Computed values

Crystal, Space group, System, Functional, Remark, Ionisation energy [eV]
SnY₄Te₄, "C2/m, No. 12", "(010) surface plane, 8.6-Å-thick slab", r2SCAN, -, 4.27
ZnNaKSe₂, "C2/c, No. 15", "(001) surface plane, 8.1-Å-thick slab", r2SCAN+D3(BJ), -, 4.83
Ga₃N₂P, "Imm2, No. 44", "(100) surface plane, 5.1-Å-thick slab", BEEF-vdW, -, 5.59
CdZn4S3Te2, Imm2, "(100) surface, 8.1 Å film", optPBE-vdW, -, 5.46
NaO (disodium peroxide), "Cmce, No. 64", "(110) surface plane, 8.6-Å-thick slab", HSE06, -, 4.17
Y2Sc2CSn2, I4/mmm, "(001) surface, 15.5 Å film", r2SCAN, -, 3.22
ZrHf₂S₄Se₂, "Cm, No. 8", "sheet, thickness 1 layer", r2SCAN+rVV10, -, 6.25
ZnCdSSe, "Pm, No. 6", "(010) surface plane, 18.1-Å-thick slab", r2SCAN, -, 5.98
NbTeSeI2, C2/m, "sheet, 2 layers", r2SCAN+D3(BJ), -, 5.02
Sn₄HfSSe₉, "Cm, No. 8", "sheet, 2-layer slab", HSE06+D3, doubtful, 6.40
Ag₂SrTe₂, "I4/mmm, No. 139", "(100) surface plane, 8.4-Å-thick slab", HLE17, -, 5.15
PbCa₂Br₆, "C2/m, No. 12", "sheet, thickness 1 layer", HISS+SOC, -, 7.99